DFT results

monoclinic CsH2PO3 (P2_1/c, #14) by r2SCAN meta-GGA -> rms displacement at 298 K (P, a) 0.156 Å, rms displacement at 298 K (P, b) 0.174 Å, rms displacement at 298 K (P, c) 0.152 Å, rms displacement at 298 K (O, a) 0.196 Å, rms displacement at 298 K (O, b) 0.223 Å, rms displacement at 298 K (O, c) 0.168 Å
Ba2Ca2Sb2O (I4/mmm), at 600 K by r2SCAN+rVV10 -> frequency below which heat is carried in 100 nm grains (50%) 53 cm-1, frequency below which heat is carried in 100 nm grains (90%) 178 cm-1